First-principles data

At the DFT-HSE06 level, Lu8Si5C [I-4] shows an enthalpy of formation of -0.6 eV atom⁻¹.